[EAM (force field)] tetragonal Ag4MgPd4 (I4/mmm, #139), under biaxial strain of -1.5% in the (110) plane: cell volume per atom = 16.3 Å³/atom
[PET-OMat-S (machine-learned potential)] tetragonal CdPd4Sb3Sr2 (P-4m2, #115): cell volume per atom = 23.6 Å³/atom